Calculated properties

At the r2SCAN+rVV10 with HSE06 band edges level, Fe(110) on MgSiN2(100) (β-NaFeO2 structure) shows an Ec − EF at the interface of 2.83 eV.
At the r2SCAN with HSE06 band edges level, a Zr₂Cu contact to AlGaN₂(101̄0) (remark: this method failed its lab check) shows an Ec − EF at the interface of 1.13 eV and an EF − Ev at the interface of 3.05 eV.
According to r2SCAN with hybrid band edges, a-Ti₀.₈La₀.₂O₁.₁₆N₀.₅/4H-SiC (remark: a learned potential made the glass; this method failed a lab check: barrier for electrons) has a conduction-edge offset (Ti₀.₈La₀.₂O₁.₁₆N₀.₅ minus 4H-SiC) of -0.564 eV.
At the r2SCAN+rVV10 with HSE06 band edges level, Ni(100)/CaO(100) (remark: this method failed a lab check: a barrier's change between two metals on one substrate) shows an Ec − EF at the interface of 2.12 eV and an EF − Ev at the interface of 3.19 eV.
According to r2SCAN+rVV10 with HSE06 band edges, the HfO₂(210) (polar orthorhombic hafnia structure)/Al₃Sc(111) interface has an Ec − EF at the interface of 2.10 eV.
At the r2SCAN+rVV10 with HSE06 band edges level, NbAu₂(112̄0)/MoO₃(100) (remark: this method failed a lab check: a barrier's change between two metals on one substrate) shows an Ec − EF at the interface of 0.24 eV and an EF − Ev at the interface of 2.96 eV.
According to r2SCAN+rVV10 with HSE06 band edges, I4/mmm Pt2Si(101) on C2/c SrSiO3(11-1) (remark: this method failed a lab check: a barrier's change between two metals on one substrate) has an Ec − EF at the interface of 2.76 eV and an EF − Ev at the interface of 3.70 eV.
At the r2SCAN+rVV10 with HSE06 band edges level, the YVO₄(100) (zircon structure)/Pd(001) interface shows an Ec − EF at the interface of 0.78 eV.
According to r2SCAN+rVV10 with HSE06 band edges, MoB₂(101̄4)/rhombohedral BaTiO₃(112̄0) (remark: this method failed a lab check: a barrier's change between two metals on one substrate) has an Ec − EF at the interface of 0.22 eV and an EF − Ev at the interface of 3.44 eV.
According to r2SCAN+rVV10 with HSE06 band edges, Co₂FeAl(110)/KMgH₃(110) (remark: this method failed a lab check: a barrier's change between two metals on one substrate) has an Ec − EF at the interface of 0.31 eV and an EF − Ev at the interface of 3.31 eV.
At the r2SCAN+rVV10 with HSE06 band edges level, In(101)/CaZn₂P₂(0001) (remark: this method failed a lab check: a barrier's change between two metals on one substrate) shows an Ec − EF at the interface of 1.18 eV and an EF − Ev at the interface of 0.32 eV.
At the r2SCAN with HSE06 band edges level, a Tl contact to Ge(110) shows an Ec − EF at the interface of 0.57 eV and an EF − Ev at the interface of 0.09 eV.
At the r2SCAN+rVV10 with HSE06 band edges level, monolayer SnS₂ in contact with TiSe₂ (remark: this method failed a lab check: a barrier's change between two contacts, against spectra) shows an Ec − EF at the interface of 0.519 eV and an EF − Ev at the interface of 1.944 eV.
According to r2SCAN with HSE06 band edges, a LaPt₂ contact to AlN(0001̄) (remark: this method failed its lab check) has an Ec − EF at the interface of 3.80 eV and an EF − Ev at the interface of 1.81 eV.
According to r2SCAN with HSE06 band edges, a Pt₃Sn contact to N-terminated diamond(001) (remark: this method failed its lab check) has an Ec − EF at the interface of 3.26 eV and an EF − Ev at the interface of 2.03 eV.
According to r2SCAN with HSE06 band edges, V3Si on Si(111), with segregated Al (remark: this method failed its lab check) has an Ec − EF at the interface of 0.32 eV and an EF − Ev at the interface of 0.80 eV.